- quartz (SiO2) [P3_221], C_i, charge 0, atom: C with 1 O at 1.24 Å and 2 Si at 1.87 Å, part of the defect: HSE06 ΔSCF on r²SCAN geometries (remark: such values missed their lab check) C 1s binding energy minus that of carbon substituting for silicon in charge state 0 -6.02 eV